Computed values

an isolated slab with 8 metal-atom layers built from bulk P42/nmc Hf0.5Zr0.5O2 in the (112) orientation (indexed using lattice parameters 3.6, 3.6 and 5.2 Å, Hf planes alternating with Zr planes, 1 O-to-NH exchange(s) per 37 Å² on each of the two surfaces) was studied in LDA on r2SCAN+rVV10 geometries (remark: not checked against measurements), where its energy of the crystal that it was cut from relative to the bulk monoclinic (P21/c) phase equals 84.7 meV per cation.
Within r2SCAN on r2SCAN+rVV10 geometries, an isolated slab with 8 metal-atom layers built from bulk P42/nmc ZrO2 in the (112) orientation (hkl in the 3.6 × 3.6 × 5.2 Å cell setting, 5 H2O/37 Å² adsorbed on each face) (remark: not checked against measurements) is found to have an energy of the crystal that it was cut from relative to the bulk monoclinic (P21/c) phase of 79.8 meV per cation.
an isolated slab with 5 metal-atom layers built from bulk P42/nmc HfO2 in the (110) orientation (3.6 x 3.6 x 5.2 Å reference cell for hkl, uncovered surfaces, symmetry kept fixed) was studied in r2SCAN+rVV10 (remark: not checked against measurements), where its energy of the crystal that it was cut from relative to the bulk monoclinic (P21/c) phase equals 127.8 meV per cation.